Calculated properties

Crystal & Method & Density of states within about 0.2 eV of the Fermi level [states/eV per atom] & Mean Fermi velocity [10⁵ m/s] \\
\hline
CsCl-type ZrCu & DFT-PBEsol & 1.404 & 2.922 \\